DFT results

r2SCAN predicts that tetragonal Al₄Ti₂Y (I4/mmm, tetragonal) has a resistivity from phonons at 300 K (in the basal plane) of 43.76 μΩ cm, a resistivity from phonons at 300 K (along c) of 28.04 μΩ cm, an electron-phonon coupling constant λ of 0.400 and an electrons' mean free path at 300 K of 4.294 nm.

r2SCAN gives spinel tin nitride (Fd3̄m, cubic) (remark: doubtful) a lattice constant a of 9.037 Å. Experiment gives Sn3N4 (Fd-3m) a = 9.037 Å (γ, spinel).

BEEF-vdW predicts that cubic AuCs₄Cl₃ (Pm3̄m, cubic) has a formation energy of -1.73 eV/atom.

PET-OMAD-S (machine-learned potential) predicts that orthorhombic Sn₄Rh₄CaSr (Cmmm, orthorhombic) has a volume of 21.6 Å³/atom.